Computed values

## Cu5 Ga2 Mg1 (No. 123), neutral Cu-on-Ga antisite defect (Cu<sub>Ga</sub>) (8-fold site), 32-site supercell
DFT (r2SCAN) results
mean density of states in a window of roughly ±0.4 eV centred on E<sub>F</sub>: 0.265 states/eV per atom